Calculations on a zinc divacancy (V_Zn–V_Zn) in monoclinic IGZO [P2/m, No. 10] (Ga/Zn row ordering, -1 charge state, spin-1/2, near-C1 symmetry) with DD-PBE0 on HSE06 geometries yield a net spin magnetization summed over all Ga sites of 0.00 electrons, a net spin magnetization summed over all In sites of 0.00 electrons, a net spin magnetization summed over all O sites of 1.00 electrons and a net spin magnetization summed over all Zn sites of 0.00 electrons.
Calculations on a gallium antisite on the nitrogen site (Ga_N) in gallium nitride (0 charge state, spin-1, near-C_3v symmetry) with PBEsol on HSE06 geometries yield a net spin magnetization summed over all Ga sites of 1.28 electrons and a net spin magnetization summed over all N sites of 0.72 electrons.